{"compound": "Pt3VSe2Te6", "space_group": "P3m1, no. 156", "method": "DFT-LDA", "average DOS within approximately ±0.4 eV of the Fermi level [states/eV per atom]": 0.556, "largest local spin magnetic moment μ_spin [μB]": 0.000}
{"compound": "Mn2FePt9", "space_group": "P-3m1, no. 164", "method": "hybrid DFT (HSE06)", "average DOS within approximately ±0.4 eV of the Fermi level [states/eV per atom]": 0.423, "spin polarization P close to the Fermi level [%]": 10.84, "largest local spin magnetic moment μ_spin [μB]": 4.339}
{"compound": "TiNb2Si2", "space_group": "P4/mbm", "method": "DFT (PBEsol)", "average DOS within approximately ±0.4 eV of the Fermi level [states/eV per atom]": 0.392, "Voigt–Reuss–Hill shear modulus [GPa]": 131.9, "modulus of elasticity (Hill average) [GPa]": 322.4, "second-order elastic constant C11 [GPa]": 365.4, "second-order elastic constant C12 [GPa]": 102.1, "second-order elastic constant C13 [GPa]": 120.7}
{"compound": "Pd3AgAuSn", "space_group": "Pm, no. 6", "method": "DFT (PBEsol)", "average DOS within approximately ±0.4 eV of the Fermi level [states/eV per atom]": 0.311, "highest zone-center phonon frequency of the computed cell [1/cm]": 199.1, "formation energy referenced to the Cmmm phases of Pd3Ag2Sn and Pd3Au2Sn [meV per atom]": -5.779}
{"compound": "BaCo2Cu", "space_group": "Cm, no. 8", "method": "HISS", "average DOS within approximately ±0.4 eV of the Fermi level [states/eV per atom]": 0.431, "spin polarization P close to the Fermi level [%]": -11.63, "largest local spin magnetic moment μ_spin [μB]": 2.049}
{"compound": "Zr3Ti6CN2", "space_group": "C2/m, no. 12", "system": "under biaxial strain of +2.4% in the (001) plane", "method": "DFT (r2SCAN)", "average DOS within approximately ±0.4 eV of the Fermi level [states/eV per atom]": 0.670, "strain energy per atom [meV per atom]": 15.39, "average in-plane stress (tensile positive) [GPa]": 6.383}
{"compound": "ordered PtSe1.2Te0.8", "space_group": "P3m1, no. 156", "method": "HSE06+D3(BJ)", "average DOS within approximately ±0.4 eV of the Fermi level [states/eV per atom]": 0.239}
{"compound": "Sr2PdPtP2", "space_group": "Pc", "method": "DFT (r2SCAN)", "average DOS within approximately ±0.4 eV of the Fermi level [states/eV per atom]": 0.414}
{"compound": "CrRu2", "space_group": "Cmmm, no. 65", "system": "cell parameters taken from CrAu2", "method": "DFT (r2SCAN)", "average DOS within approximately ±0.4 eV of the Fermi level [states/eV per atom]": 1.029, "highest zone-center phonon frequency of the computed cell [1/cm]": 200.2, "largest local spin magnetic moment μ_spin [μB]": 3.691}
{"compound": "Sr2CaAu3Si6", "space_group": "C2/m, no. 12", "method": "hybrid DFT (HSE06)", "average DOS within approximately ±0.4 eV of the Fermi level [states/eV per atom]": 0.207}
{"compound": "CaMgAu2Sn", "space_group": "F222", "method": "DFT (PBEsol)", "average DOS within approximately ±0.4 eV of the Fermi level [states/eV per atom]": 0.504, "highest zone-center phonon frequency of the computed cell [1/cm]": 260.6}
{"compound": "Fe2BiSbO8", "space_group": "Immm, no. 71", "system": "uniaxial [100] strain of +2.4%", "method": "DFT-LDA", "average DOS within approximately ±0.4 eV of the Fermi level [states/eV per atom]": 0.429, "largest local spin magnetic moment μ_spin [μB]": 3.636}